Calculated properties

## BaSrPt2O6 (space group P-6m2)
r2SCAN results
heat of formation: -1.68 eV per atom

## O2 Sc2 Te1 (space group I4/mmm, No. 139)
revTPSS results
remark: doubtful: it includes the strain energy of another functional's geometry
heat of formation: -2.82 eV per atom

## naquite (iron monosilicide)
r2SCAN results
heat of formation: -0.28 eV per atom
expt.: formation enthalpy -80.3 kJ/mol, or -0.416 eV/atom (298 K)

## As2 Ga3 Sb1 (space group Pm, No. 6)
AM05 results
remark: doubtful: it includes the strain energy of another functional's geometry
heat of formation: -0.26 eV per atom

## S4 Se2 Sn3 (space group P-1, No. 2)
r²SCAN+D3(BJ) results
heat of formation: -0.53 eV per atom

## Ba1 Cs1 I3 (space group Pm-3m, No. 221)
PBE results
heat of formation: -1.80 eV per atom

## Ca1 O6 Pb1 Zr2 (space group I-42m, No. 121)
LDA results
heat of formation: -3.32 eV per atom

## Ag1 Fe1 Sb1 Sn1 (space group Pmn2_1, No. 31)
PBE results
heat of formation: 0.21 eV per atom